First-principles data

[PBEsol] cuprite (Cu2O), +2.4% biaxial strain in the (001) plane: mean electron effective mass = 0.93 m_e; vs experimental value: unstrained Cu2O (Pn-3m): electron mass = 1 m_e
[GFN1-xTB (tight binding)] trigonal HfSi7C8 in P3m1 (remark: doubtful): mean electron effective mass = 5.21 m_e
[PBEsol] orthorhombic ordered Ba0.5Ca0.5SnO3 in Pmm2: mean electron effective mass = 0.19 m_e
[PBEsol] monoclinic H4MnO2Br2 in C2/m, +1% uniaxial strain along [010] (remark: not the ground state; doubtful): mean electron effective mass = 1.94 m_e
[WC] trigonal barium potassium sulfide BaK2S2 in P-3m1, +1% uniaxial strain along [11-20]: mean electron effective mass = 0.32 m_e
[r2SCAN] Sr2InPO6 in P4/mmm: mean electron effective mass = 0.32 m_e
[rev-vdW-DF2] H2O in P42nm, +3.6% uniaxial strain along [001]: mean electron effective mass = 0.45 m_e
[PBE] orthorhombic Ge2N2O in Cmc21, -1% biaxial strain in the (010) plane: mean electron effective mass = 0.32 m_e
[rev-vdW-DF2] trigonal GeBi2Sb2Te7 in P3m1, -1.6% biaxial strain in the (0001) plane (remark: doubtful): mean electron effective mass = 0.11 m_e
[PBEsol] tetragonal K2Na2OI2 in I4/mmm: mean electron effective mass = 0.31 m_e
[PBEsol] monoclinic ordered Sn0.5Si0.5O2 in P21/c, +2.4% biaxial strain in the (001) plane, other dimensions held: mean electron effective mass = 0.26 m_e
[PBEsol] Mg2ZnO3 in P-3m1, -1.6% uniaxial strain along [0001]: mean electron effective mass = 0.31 m_e
[PBEsol] orthorhombic B5N2P3 in Imm2: mean electron effective mass = 0.33 m_e
[PBEsol] tetragonal lead zirconium tin oxide Pb2ZrSnO6 in I4mm: mean electron effective mass = 0.32 m_e
[PBE+D3(BJ)] monoclinic AsAl2BN4 in Cm: mean electron effective mass = 1.08 m_e
[LDA] tetragonal KYScTaO6 in P4mm (remark: doubtful): mean electron effective mass = 0.40 m_e
[PBE] tetragonal KBiGe2P4 in I-4 (remark: doubtful: the gap is so narrow that the bands may be inverted): mean electron effective mass = 0.23 m_e
[PBEsol] Pb2MgSe2Te in P-3m1, +0.8% uniaxial strain along [0001]: mean electron effective mass = 0.20 m_e
[r2SCAN] cubic lead bismuth tantalum oxide Pb2BiTaO6 in Fm-3m: mean electron effective mass = 0.34 m_e
[PBE] orthorhombic Si2CN4 in Aea2, +3.6% biaxial strain in the (001) plane: mean electron effective mass = 0.93 m_e
[PBEsol] CsGeI2Br in Pmmm, +2% biaxial strain in the (001) plane (remark: doubtful): mean electron effective mass = 0.20 m_e
[PBEsol] tetragonal calcium yttrium scandium oxide CaYScO4 in I4mm: mean electron effective mass = 0.43 m_e
[r2SCAN] orthorhombic Sn2CO6 in C222: mean electron effective mass = 0.42 m_e
[SCAN] tetragonal tin magnesium oxide Sn5MgO6 in P4mm, +1.5% biaxial strain in the (001) plane: mean electron effective mass = 0.37 m_e